First-principles data

- NaBC (P-6m2): PBEsol+D3(BJ) m_h* (harmonic average over directions) 0.359 mₑ, arithmetic mean of the Voigt and Reuss shear moduli 118.4 GPa, Young's modulus (Voigt–Reuss–Hill average) 280.1 GPa, C11 516.9 GPa, C12 78.95 GPa
- Bi₃Sb₃WO₁₂ (R3, no. 146): AM05 m_h* (harmonic average over directions) 1.143 mₑ, enthalpy of mixing ΔH_mix from the R3̄ end members Bi₆WO₁₂ and Sb₆WO₁₂ 11.46 meV per atom
- TlHCl (I4/mmm, no. 139): mBJ m_h* (harmonic average over directions) 1.108 mₑ
- ScLiTe₂ (R3̄m, no. 166): PBEsol (remark: doubtful: the gap is so narrow that the bands may be inverted) m_h* (harmonic average over directions) 0.258 mₑ
- In₂B₂AsP₃ (Pm, no. 6): r²SCAN-L (remark: doubtful: the gap is so narrow that the bands may be inverted) m_h* (harmonic average over directions) 0.310 mₑ
- TiYNO₂ (I2₁2₁2₁, no. 24): r2SCAN m_h* (harmonic average over directions) 0.910 mₑ
- KSeO₂H (P2₁/m, no. 11): HSE06 (remark: doubtful) m_h* (harmonic average over directions) 1.879 mₑ
- Ga₂RaBr₆ (R3, no. 146): rev-vdW-DF2 m_h* (harmonic average over directions) 2.362 mₑ